Computed values

formula; symmetry; case; theory; result
NbRhCu4; F-43m; -; SevenNet-l3i5 (machine-learned potential); lowest zone-centre optic mode frequency (negative when imaginary) 81.22 cm^-1
C6H18AlCl3N2; Pnma; +2% uniaxial strain along [100]; HSE06+D3; conduction-band effective mass 1.14 m0
CaIrIn2; Cmcm; on the lattice of SrIrIn2; optB88-vdW; electronic DOS in a window of about ±0.2 eV centered on the Fermi energy 0.562 states/eV per atom
BaSr2CdTe4; P2/m, No. 10; -; MACE-MPA-0 (machine-learned potential); B0 33 GPa
Ag4Fe2Sn2Se7S; Pm; at 4 GPa; LDA; total magnetic moment per atom 0.00 Bohr magnetons per atom
CH4N2O; P-421m, No. 113; under 3 GPa; optB88-vdW; conduction-band effective mass 0.80 m0
Pb4SnS3Se2; I4/mmm; -; HSE06; formation enthalpy -0.52 eV per atom
Sn2Cd4Se3Te3; Cm, No. 8; -; PBEsol; directional harmonic mean hole mass ⟨1/mh*⟩⁻¹ 0.523 m0